{"formula": "interstitial O solute at the [001] Σ5 (210) symmetric tilt grain boundary in L1₂-structured Al3Sc", "case": "one solute per 1.12 nm² of boundary area", "xc": "RPBE", "remark": "not checked against measurements", "Rice-Wang change in the work of separation per solute atom (negative if embrittling) (solute left where the cleavage finds it) [eV]": 0.24}
{"formula": "NiAl", "sg": "Pm-3m", "case": "step along [010] on the Al-ended (100) surface, unreconstructed, one layer high", "xc": "r2SCAN+rVV10 on rescaled PBEsol geometries", "remark": "this method missed its lab check; not converged with the slab's thickness or the k-mesh", "step formation energy per length (extrapolated to an isolated step from terraces 5.7 to 14.3 Å wide) [meV/Å]": 13.2}
{"formula": "polar orthorhombic (Pca21) HfO2 with Zr on 25% of the cation sites", "case": "stress-free, one quasi-random Hf24Zr8O64 cell, uniform polarization reversal with oxygen crossing the cation planes, through Pbcm", "xc": "DFT-PBEsol", "remark": "not checked against measurements", "switching barrier [meV per formula unit]": 161.4, "energy of the reversed state relative to the start, with the dopants left in place [meV per formula unit]": 0.0, "spontaneous polarization (half the charge switched along c) [μC/cm²]": 67.3}
{"formula": "wurtzite Al0.83Sc0.17N doped with 8.33% Y on the cation sites", "case": "fully relaxed, single Al36Sc8Y4N48 SQS", "xc": "DFT-r2SCAN", "remark": "the same calculation in HSE06 missed its lab check", "calculated band gap (counting any defect levels) [eV]": 3.87}
{"formula": "6-cation-layer unsupported (101) slab of anatase TiO2 (space group I41/amd)", "case": "pristine surface, (2×1) cell", "xc": "one-shot HSE06 on r2SCAN+rVV10 orbitals and geometries", "remark": "not checked against measurements; these methods wrongly put other TiO2 phases below rutile", "energy relative to the bulk rutile (P42/mnm) phase [meV per cation]": 27.7, "energy of the crystal that it was cut from relative to the bulk rutile (P42/mnm) phase [meV per cation]": -90.5}
{"formula": "W (110), bare", "case": "reaction Hf(OiPr)4 → Hf(OiPr)3* + OiPr* (Hf(OiPr)4 = tetraisopropoxohafnium) at a full inhibitor layer of bis(dimethylamino)dimethylsilane (bound by SiMe2(NMe2)2 → SiC4H12N* + C2H6N*; 1.3 per nm²), less one molecule per cell,, 1.48 nm² supercell, gas pressure 10 Pa", "xc": "transition-state theory on optB88-vdW//r2SCAN+rVV10", "remark": "not checked against measurements; with estimated vibrations", "Arrhenius activation energy of the reaction from the adsorbed state (250 °C) [eV]": 0.44, "log10 of the rate constant of the reaction from the adsorbed state in s⁻¹ (250 °C)": 8.9, "log10 of the reverse rate constant in s⁻¹ (250 °C)": 12.0, "log10 of the forward rate per site in s⁻¹, ignoring the reverse reaction (250 °C)": 4.1}
{"formula": "free-standing HfO2(111) (rhombohedral R3 parent phase, thickness of 5 cation layers)", "case": "indexed on a 5.1 × 5.1 × 5.1 Å cell, with 4 H2O taken up on each face per 44 Å² cell, faces named by its polarization as cut", "xc": "one-shot HSE06 on r2SCAN+rVV10 orbitals and geometries", "remark": "not checked against measurements; the film left that phase as it relaxed, and what it became depends on the search", "excess energy per surface area (mean of both faces, relative to the crystal and free H2O at 0 K) [J/m²]": -0.581, "energy relative to the bulk monoclinic (P21/c) phase and free H2O at 0 K [meV per cation]": 51.2}
{"formula": "transition state of the gas-phase oxidative addition Ru(cymene) + HI → RuH(cymene)I", "case": "triplet path; cymene: p-cymene", "xc": "ωB97X-D3(BJ)", "magnitude of the imaginary frequency [cm-1]": 568, "total Hirshfeld charge on the first reactant's atoms [e]": -0.12, "net spin population on the first reactant's atoms": 1.83}